- Mg<sub>4</sub>La<sub>2</sub>PtPd (Amm2, no. 38), (010) slab, 8.5 Å thin film: SevenNet-0 (machine-learned potential) surface energy per unit area 0.7 J/m^2
- Pd4AuZn5 (P4/mmm), (110) surface, 4.1 Å film: HSE06 (remark: doubtful: it includes the strain energy of another functional's geometry) surface energy per unit area 1.2 J/m^2
- C40 titanium disilicide, (0001) slab, 4.4 Å thin film: r²SCAN surface energy per unit area 1.9 J/m^2
- RhPd<sub>5</sub> (P4/mmm, no. 123), (101) slab, 10.6 Å thin film: AM05 (remark: doubtful: it includes the strain energy of another functional's geometry) surface energy per unit area 2.1 J/m^2
- CoPdSb<sub>2</sub> (P-3m1, no. 164), (10-10) slab, 10.3 Å thin film: r²SCAN+rVV10 surface energy per unit area 1.2 J/m^2
- BaSr<sub>2</sub>Pd<sub>2</sub> (Cmc2<sub>1</sub>, no. 36), (110) slab, 13.2 Å thin film: PBEsol surface energy per unit area 0.7 J/m^2
- α-lead(IV) oxide, (010) slab, 14.8 Å thin film: r²SCAN+rVV10 surface energy per unit area 1.3 J/m^2
- CsIO<sub>3</sub> (caesium iodate) (Pmn2<sub>1</sub>, no. 31), (110) slab, 15.0 Å thin film: HSE06 surface energy per unit area 0.2 J/m^2